Calculated properties

Calculations on a vacancy–C defect pair (VO–CO) in ferroelectric orthorhombic HfO2 (charge -1, spin 1/2, on the O site with 3 Hf at a mean 2.10 Å and the O site with 4 Hf at a mean 2.18 Å, about C1 symmetry, nucleus: Hf with 6 O at 2.09 to 2.21 Å, with the most spin) with DFT-HSE06 (remark: hardly checked against measurements for such a metal; this charge is never the stable one; the electron may be partly the host's own; the orbital term is left out, and may be large; the isotropic part lacks core polarization) yield a ¹⁷⁷Hf HFC principal value A_ii (lowest in magnitude) of 281 MHz, a principal component of A(¹⁷⁷Hf) with the second-largest magnitude of 284 MHz and a largest-magnitude principal value of the ¹⁷⁷Hf hyperfine tensor of 331 MHz.

Calculations on B on Si's site in HfSiO4 (space group I41/amd) (charge +1, spin 1, about C2v symmetry, nucleus: Hf with 8 O at 2.05 to 2.32 Å, 2.32 Å from the atom with the most spin, mean of 2 alike) with DFT-HSE06 (remark: a lower, rearranged state exists; the isotropic part lacks core polarization) yield a ¹⁷⁷Hf HFC principal value A_ii (lowest in magnitude) of -5.05 MHz, a principal component of A(¹⁷⁷Hf) with the second-largest magnitude of -5.14 MHz and a largest-magnitude principal value of the ¹⁷⁷Hf hyperfine tensor of -6.13 MHz.